First-principles data

Task: estimate the r2SCAN with HSE06 band edges result for a Nd vacancy defect in NdCuS$_{2}$ (space group P2$_{1}$/c) (in the growth that favours it most).
Answer: formation energy with the Fermi level at midgap 1.29 eV

Q: What does RPA+ on r2SCAN's orbitals give for diffusion of the C$_\text{N}$-v$_\text{N}$ complex in Si$_{2}$N$_{2}$O (orthorhombic, charge state 0) (remark: this method missed its lab check)?
A: The barrier height for migration in the [0 0 1] direction is 5.61 eV.

Task: estimate the HSE06 hybrid DFT result for B on Ge's site next to Ga on Si's site in zinc-blende SiGe (space group F-43m) (an ordered alloy).
Answer: binding energy E$_{b}$ (Fermi level at the valence band maximum, energy cost of separating the pair) -0.36 eV, binding energy E$_{b}$ (Fermi level in the middle of the gap, energy cost of separating the pair) -0.36 eV, binding energy E$_{b}$ (Fermi level at the conduction band minimum, energy cost of separating the pair) -0.36 eV and binding energy E$_{b}$ (neutral pair from neutral constituents, energy cost of separating the pair) -0.36 eV

Task: estimate the r2SCAN meta-GGA result for RbHg$_{2}$ (001) (space group Imma) (outermost layer 2 Hg, subsurface Rb).
Answer: work function φ 2.92 eV

Task: estimate the r2SCAN with HSE06 band edges result for Eu at the Ca position in Ca$_{2}$LaNbO$_{6}$ (space group R3) (site 3a at 0 0 0).
Answer: E(2+/+) - E$_{VBM}$ 0.67 eV, E$_{CBM}$ - E(2+/+) 4.66 eV, E(+/0) - E$_{VBM}$ 3.16 eV and E$_{CBM}$ - E(+/0) 2.17 eV

Q: What does r2SCAN meta-GGA give for α-PbO2-type TiO$_{2}$ (110) (outermost layer O, subsurface Ti)?
A: The E$_{surf}$ is 1.17 J/m².
When TiO2 (rutile, P42/mnm) is measured, the mean surface energy is 2.2 J/m² (surface enthalpy).

Task: estimate the r2SCAN meta-GGA result for Sr$_{2}$Au$_{3}$InGe$_{4}$ (001) (space group P$\bar{4}$m2) (outermost layer half a layer of Sr, subsurface Au and, on the other side, outermost layer half a layer of Sr, subsurface Ge).
Answer: mean surface energy γ 1.02 J/m² and tensile surface stress averaged over both faces and all in-plane directions 0.0 N/m

Q: What does r2SCAN meta-GGA give for a neutral Pt vacancy in NiPt3 (space group P4/mmm) (site 1b at 0 0 0.5, Pt-rich)?
A: The formation energy before relaxation is 1.25 eV and the change in net magnetisation is -0.1 Bohr magnetons.

Task: estimate the r2SCAN with HSE06 band edges result for Dy at the Sc position in Sc$_{2}$Se$_{3}$ (space group C2/m) (site 2d at 0 0.5 0.5, in the growth that favours it most).
Answer: formation energy with the Fermi level at midgap 0.06 eV

Task: estimate the r2SCAN meta-GGA result for the (02-21) surface of Ba4RhO6 (space group R-3c) (ending in half a plane of Ba2Rh over O).
Answer: out-of-plane displacement of outer rhodium atoms (positive away from the slab centre) -0.49 Å

Task: estimate the DD-RSH-CAM result for Mg at the Ga position in wurtzite GaP (space group P6$_{3}$mc).
Answer: E(0/-) - E$_{VBM}$ 0.06 eV and E$_{CBM}$ - E(0/-) 2.23 eV
As measured, GaP (F-43m) has a defect level above the valence band of 0.06 eV (for Mg, acceptor) and a defect level above the valence band of 59.9 meV (for Mg, acceptor).

Task: estimate the HSE06 hybrid DFT result for Sr$_{6}$YGa(BO$_{3}$)$_{6}$ (31$\bar{4}$2) (space group R$\bar{3}$) (outermost layer Sr (out of Sr$_{3}$B$_{3}$O$_{4}$), subsurface O, half a layer of O, half a layer of O, Sr$_{2}$B$_{3}$O$_{4}$ (out of Sr$_{3}$B$_{3}$O$_{4}$) and 2 O, from the bulk band edges).
Answer: VBM depth below vacuum 6.62 eV

Task: estimate the r2SCAN meta-GGA result for a neutral S vacancy defect in Ta$_{14}$AuS$_{2}$ (space group R$\bar{3}$) (S-rich).
Answer: formation energy before relaxation 3.88 eV and change in net magnetisation 0.0 Bohr magnetons

Task: estimate the HSE06 hybrid DFT result for Na$_{5}$WO$_{4}$N (110) (space group Cmc2$_{1}$) (outermost layer NaO, subsurface NaO and NaWO, from the bulk band edges).
Answer: VBM depth below vacuum 5.34 eV

Task: estimate the r2SCAN with HSE06 band edges result for Ni at the Zn position in ZnGaON (space group Pca2$_{1}$) (remark: further charges may be stable).
Answer: luminescence band width at 300 K for capture of an electron by the defect with charge +1 0.48 eV

Q: What does r2SCAN meta-GGA give for the CeCo3B2 (0001) surface (space group #191) (CeB2 termination above 3 Co)?
A: The work function φ is 2.30 eV.

Task: estimate the r2SCAN with HSE06 band edges result for a Ca vacancy defect in ordered CaSe$_{0.2}$S$_{0.8}$ (space group C2/m) (site 2a at 0 0 0).
Answer: E(-/2-) - E$_{VBM}$ 0.69 eV and E$_{CBM}$ - E(-/2-) 2.54 eV

Q: What does r2SCAN meta-GGA give for the (101) surface of NdRh2Si2 (space group I4/mmm) (ending in Si over Rh)?
A: The out-of-plane displacement of outer silicon atoms (positive away from the slab centre) is 0.03 Å.

Task: estimate the r2SCAN with HSE06 band edges result for Li at the Hg position in Hg$_{2}$P$_{2}$O$_{7}$·2H$_{2}$O (space group P$\bar{1}$) (site 2i at 0.19 0.23 0.02, in equilibrium with the phases into which the crystal would decompose) (remark: further charges may be stable).
Answer: defect formation energy of the 0 charge state for E$_{F}$ at the valence band edge 1.44 eV and defect formation energy of the -1 charge state for E$_{F}$ at the valence band edge 2.81 eV

Q: What does r2SCAN on a learned potential's paths give for S migration by the interstitial mechanism in MnSc3S6 (space group R3) (path: the easiest that leads in all three directions)?
A: The migration energy for three-dimensional diffusion is 0.60 eV.

Task: estimate the r2SCAN with HSE06 band edges result for a Sr-on-Mg antisite defect in Sr$_{2}$MgMoO$_{6}$ (space group I4/m).
Answer: number of singly occupied orbitals in the +4 charge state 0.00, number of singly occupied orbitals in the +1 charge state 1 and number of singly occupied orbitals in the 0 charge state 0.00

Task: estimate the r2SCAN+rVV10 with HSE06 band edges result for N at the Te position in Cu$_{2}$CdGeTeSe$_{3}$ (space group Cm) (in the growth that favours it most).
Answer: defect formation energy of the 0 charge state for E$_{F}$ at the valence band edge 2.92 eV and defect formation energy of the -1 charge state for E$_{F}$ at the valence band edge 2.97 eV

Task: estimate the r2SCAN+rVV10 result for YAsTe (102) (space group Pnma) (outermost layer half a layer of As, subsurface As and, on the other side, outermost layer half a layer of As, subsurface Te).
Answer: mean surface energy γ 0.93 J/m² and tensile surface stress averaged over both faces and all in-plane directions 0.9 N/m

Q: What does r2SCAN meta-GGA give for a random alloy of Sc1.8In0.2Si2O7 (space group C2/m)?
A: The formation energy is -3.35 eV per atom.